Calculated properties

[r2SCAN] tetragonal LiZn2InSe4 (P-42m, No. 111): computed band gap = 1.6 eV
[r2SCAN] SrCu2O2 (I-42d): computed band gap = 1.8 eV; vs experimental value: SrCu2O2 (tetragonal, I41/amd): optical gap 3.3 eV (direct, approximate)
[HSEsol] cubic RbAu (Pm-3m, No. 221): computed band gap = 0.2 eV
[HSE06] tetragonal K2US4 (I4/mmm, No. 139): computed band gap = 1.3 eV